* Zr<sub>3</sub>Hf<sub>2</sub>BN<sub>4</sub> in C2/m, #12: SCAN+rVV10 (remark: doubtful: it includes the strain energy of another functional's geometry) energy of mixing ΔE<sub>mix</sub> (reference states: Hf<sub>5</sub>BN<sub>4</sub> and Zr<sub>5</sub>BN<sub>4</sub>, both in space group I4/m) 2.291 meV/atom